| Formula | Symmetry | Theory | Density-of-states mass of conduction electrons [mₑ] | Electron effective density of states (Nc) at 300 K [cm^-3] | Energy offset of the second conduction band from the first [eV] | Valence-band hole effective mass [mₑ] | mh* (DOS) [mₑ] | Effective density of states at the valence band edge at 300 K [cm^-3] |
|---|---|---|---|---|---|---|---|---|
| C₁₄H₃₄N₄O₄ | P-1 | r2SCAN+rVV10 | 3.6 | 1.7e+20 | 0.13 | 39 | 19 | 2e+21 |